| crystal | case | theory | remark | result |
|---|---|---|---|---|
| amorphous In-Zn-O with In:Zn = 2:1 | O atom (bonded to 3 In and 1 Zn; 2.75 Å from the defect) at interstitial H (charge -1; as a hydroxyl; nearest metals In at 2.4 Å, In at 2.7 Å, In at 2.7 Å, In at 2.8 Å and Zn at 2.8 Å) | HSE06 on r2SCAN geometries | such values missed their lab check; a learned potential made the glass; the structure isn't a minimum in HSE06; it may ionize in a larger cell; metals trap two of the electrons, and in HSE06 such forms are almost never as stable as charge +1 | ¹⁷O quadrupolar coupling constant C_Q 1.90 MHz |
| amorphous In-Zn-O with In:Zn = 1:1 | O atom (bonded to 4 Zn; 3.52 Å from the defect) at an O vacancy (charge +2; the missing O was bonded to 1 In and 3 Zn; nearest metals In at 1.9 Å, Zn at 2.2 Å, Zn at 2.6 Å, Zn at 3.0 Å and Zn at 3.3 Å) | r2SCAN | such values missed their lab check; a learned potential made the glass; includes a lasting rearrangement of the glass | ¹⁷O quadrupolar coupling constant C_Q 2.30 MHz; asymmetry η<sub>Q</sub> of the quadrupole coupling tensor 0.45 |
| amorphous mixed oxide of indium, gallium and zinc in the atomic proportions 1:4:1 | O atom (bonded to 3 Ga at 1.87 to 1.93 Å), defect-free, quenched sample 5 | LAK on r2SCAN geometries | such values missed their lab check; a learned potential made the glass | ¹⁷O quadrupolar coupling constant C_Q 5.64 MHz |
| amorphous mixed oxide of indium, gallium and zinc in the atomic proportions 2:3:1 | O atom (bonded to 1 In, 1 Ga and 1 Zn; to 2 In, 1 Ga and 1 Zn without the defect; 3.28 Å from the defect) at an O vacancy (charge 0; the missing O was bonded to 2 In and 2 Ga; nearest metals Ga at 1.7 Å, In at 1.9 Å, Ga at 2.6 Å, In at 2.7 Å and Ga at 3.6 Å) | r2SCAN | such values missed their lab check; a learned potential made the glass | ¹⁷O quadrupolar coupling constant C_Q 3.61 MHz; asymmetry η<sub>Q</sub> of the quadrupole coupling tensor 0.63 |
| amorphous Ga-Zn oxide (Ga:Zn = 1:1) | O atom (bonded to 2 Ga and 1 Zn; 2.90 Å from the defect) at an O vacancy (charge +2; the missing O was bonded to 2 Ga and 1 Zn; nearest metals Zn at 2.5 Å, Ga at 2.9 Å, Ga at 2.9 Å, Zn at 2.9 Å and Ga at 3.1 Å) | r2SCAN | such values missed their lab check; a learned potential made the glass; includes a lasting rearrangement of the glass | ¹⁷O quadrupolar coupling constant C_Q 4.66 MHz; asymmetry η<sub>Q</sub> of the quadrupole coupling tensor 0.58 |
| amorphous Ga-Zn-O with Ga:Zn = 1:5 | O atom (bonded to 4 Zn; 2.71 Å from the defect) at an O vacancy with one H 2.1 Å away (charge -1; as H on metal; the missing O was bonded to 1 Ga and 2 Zn; the metals nearest to the vacant site are Ga at 1.4 Å, Zn at 1.7 Å, Zn at 1.7 Å, Zn at 2.9 Å and Ga at 3.2 Å) | r2SCAN | such values missed their lab check; a learned potential made the glass; metals trap two of the electrons, and in HSE06 such forms are almost never as stable as charge +1 | ¹⁷O quadrupolar coupling constant C_Q 1.47 MHz; asymmetry η<sub>Q</sub> of the quadrupole coupling tensor 0.62 |
| amorphous mixed oxide of indium, gallium and zinc in the atomic proportions 2:1:3 | O atom (bonded to 1 In and 3 Zn; 3.45 Å from the defect) at interstitial H (charge +1; as a hydroxyl; nearest metals Ga at 2.4 Å, In at 2.5 Å, Zn at 2.6 Å, Zn at 2.7 Å and In at 3.2 Å) | HSE06 on r2SCAN geometries | such values missed their lab check; a learned potential made the glass; includes a lasting rearrangement of the glass | ¹⁷O quadrupolar coupling constant C_Q 3.04 MHz |
| amorphous mixed oxide of indium, gallium and zinc in the atomic proportions 1:3:2 | O atom (bonded to 2 Ga and 1 Zn; 3.29 Å from the defect) at interstitial H (charge -1; as H on metal; nearest metals Zn at 1.7 Å, Zn at 1.7 Å, Ga at 2.6 Å, Ga at 3.0 Å and Zn at 3.6 Å) | HSE06 on r2SCAN geometries | such values missed their lab check; a learned potential made the glass; usually not the lowest form at this charge | ¹⁷O quadrupolar coupling constant C_Q 4.29 MHz |
| amorphous Ga-Zn-O with Ga:Zn = 2:1 | O atom (bonded to 3 Ga; 2.54 Å from the defect) at interstitial H (charge +1; as a hydroxyl; nearest metals Zn at 2.3 Å, Ga at 2.4 Å, Zn at 2.8 Å, Ga at 3.0 Å and Ga at 3.1 Å) | HSE06 on r2SCAN geometries | such values missed their lab check; a learned potential made the glass | ¹⁷O quadrupolar coupling constant C_Q 6.01 MHz |
| amorphous mixed oxide of indium, gallium and zinc in the atomic proportions 3:1:2 | O atom (bonded to 3 Zn; to 1 Ga and 3 Zn without the defect; 3.31 Å from the defect) at interstitial H (charge -1; as a hydroxyl; nearest metals Ga at 2.3 Å, Zn at 2.6 Å, In at 2.7 Å, Ga at 2.8 Å and In at 2.8 Å) | r2SCAN | such values missed their lab check; a learned potential made the glass; it may ionize in a larger cell; metals trap two of the electrons, and in HSE06 such forms are almost never as stable as charge +1 | ¹⁷O quadrupolar coupling constant C_Q -3.22 MHz; asymmetry η<sub>Q</sub> of the quadrupole coupling tensor 0.79 |
| amorphous Ga-Zn oxide (Ga:Zn = 1:2) | O atom (bonded to 1 Ga and 2 Zn; 3.45 Å from the defect) at an O vacancy with one H 2.1 Å away (charge +1; as H on metal; the missing O was bonded to 3 Ga; the metals nearest to the vacant site are Ga at 1.9 Å, Ga at 2.2 Å, Ga at 2.4 Å, Zn at 2.6 Å and Zn at 2.7 Å) | r2SCAN | such values missed their lab check; a learned potential made the glass | ¹⁷O quadrupolar coupling constant C_Q 5.07 MHz; asymmetry η<sub>Q</sub> of the quadrupole coupling tensor 0.82 |
| amorphous In-Zn-O with In:Zn = 5:1 | O atom (bonded to 4 In; 2.46 Å from the defect) at an O vacancy holding one H (charge +1; as H on metal; the missing O was bonded to 4 In; nearest metals In at 2.0 Å, In at 2.4 Å, In at 2.4 Å, In at 2.9 Å and In at 3.4 Å) | LAK on r2SCAN geometries | such values missed their lab check; a learned potential made the glass; the sign means little, as η is near 1 | ¹⁷O quadrupolar coupling constant C_Q 1.76 MHz |
| melt-quenched amorphous InGaZnO<sub>4</sub> (quench rate 3 K/ps) | O atom (bonded to 1 In, 1 Ga and 1 Zn; 3.19 Å from the defect) at an O vacancy with one H 2.9 Å away (charge -1; as H on metal; the missing O was bonded to 3 In; the metals nearest to the vacant site are In at 1.9 Å, In at 1.9 Å, In at 2.0 Å, Zn at 2.9 Å and Ga at 3.5 Å) | HSE06 on r2SCAN geometries | such values missed their lab check; a learned potential made the glass; metals trap two of the electrons, and in HSE06 such forms are almost never as stable as charge +1; includes a lasting rearrangement of the glass | ¹⁷O quadrupolar coupling constant C_Q 4.72 MHz |
| amorphous mixed oxide of indium, gallium and zinc in the atomic proportions 1:2:1 | O atom (bonded to 1 In, 2 Ga and 1 Zn at 1.93 to 2.30 Å), defect-free, quenched sample 7 | LAK on r2SCAN geometries | such values missed their lab check; a learned potential made the glass | ¹⁷O quadrupolar coupling constant C_Q 0.99 MHz |
| amorphous In-Ga oxide (In:Ga = 2:1) | O atom (bonded to 2 In and 2 Ga; 3.07 Å from the defect) at an O vacancy (charge 0; the missing O was bonded to 4 In; nearest metals In at 1.7 Å, In at 1.9 Å, In at 2.3 Å, In at 2.4 Å and Ga at 3.5 Å) | r2SCAN | such values missed their lab check; a learned potential made the glass; it may ionize in a larger cell | ¹⁷O quadrupolar coupling constant C_Q 2.29 MHz; asymmetry η<sub>Q</sub> of the quadrupole coupling tensor 0.25 |
| amorphous mixed oxide of indium, gallium and zinc in the atomic proportions 3:1:1 | O atom (bonded to 2 In and 1 Ga; to 3 In and 1 Ga without the defect; 3.23 Å from the defect) at interstitial H (charge -1; as a hydroxyl; nearest metals In at 2.4 Å, In at 2.7 Å, In at 2.7 Å, In at 3.0 Å and Ga at 3.2 Å) | LAK on r2SCAN geometries | such values missed their lab check; a learned potential made the glass; the structure isn't a minimum in HSE06; it may ionize in a larger cell; metals trap two of the electrons, and in HSE06 such forms are almost never as stable as charge +1 | ¹⁷O quadrupolar coupling constant C_Q 5.52 MHz |